Calculated properties

Task: estimate the HSE06 ΔSCF on r²SCAN geometries result for an O atom (neighbours Ga at 1.90 Å (which has 5 O), In at 2.06 Å (5 O), In at 2.12 Å (6 O); 2.75 Å from the defect) at interstitial H (charge -1; as H on metal; nearest metals In at 1.8 Å, In at 2.0 Å, Ga at 2.9 Å, In at 3.1 Å and In at 3.3 Å) in a-In-Ga-O (cation ratio In:Ga = 3:1) (remark: not checked against measurements; a learned potential made the glass; usually not the lowest form at this charge; without the cell's charged background, about 0.2 eV higher per unit of positive charge).
Answer: core-electron binding energy shift ΔCEBE of O 1s from the O mean in the defect-free film 0.04 eV

Task: estimate the LAK ΔSCF on r²SCAN geometries result for an O atom (neighbours Ga at 1.88 Å (which has 4 O), Zn at 1.95 Å (4 O), Zn at 1.99 Å (4 O), Zn at 2.24 Å (5 O); 2.49 Å from the defect) at an O vacancy with one H 2.4 Å away (charge -1; as H on metal; the missing O was bonded to 4 Zn; the metals nearest to the vacant site are Zn at 1.6 Å, Zn at 1.6 Å, Zn at 1.8 Å, Zn at 2.3 Å and Zn at 3.2 Å) in a-Ga-Zn-O (cation ratio Ga:Zn = 1:5) (remark: not checked against measurements; a learned potential made the glass; the structure isn't a minimum in HSE06; it may ionize in a larger cell; metals trap two of the electrons, and in HSE06 such forms are almost never as stable as charge +1; without the cell's charged background, about 0.2 eV higher per unit of positive charge).
Answer: core-electron binding energy shift ΔCEBE of O 1s from the O mean in the defect-free film 0.15 eV

Task: estimate the PBEsol ΔSCF on r²SCAN+rVV10 geometries result for an O atom (bonded to H and C, and to W of the surface) of intact adsorbed CF3COOH on bare W(110) surface (surface coverage 0.88 nm⁻²) (remark: not checked against measurements).
Answer: O 1s BE shift (adsorbate-free surface WF added, ref. O bound to H and C in CF₃COOH gas) -2.81 eV

Q: What does r²SCAN ΔSCF on r²SCAN+rVV10 geometries give for an O atom (bonded to Ru, and to 2 In of the surface) of intact adsorbed RuO4 on pristine In₀.₅Ga₀.₅As(110) (surface coverage 0.69 nm⁻²) (remark: not checked against measurements; the alloy is an ordered stand-in; a bond of the surface opens; less sure, as electrons probably drifted into a level that the hole pulls down)?
A: The O 1s binding energy shift relative to O bonded to Ru in gas-phase RuO₄ is -4.58 eV and the screening contribution to the O 1s binding energy shift with respect to O bound to Ru in gaseous RuO₄ is -2.40 eV.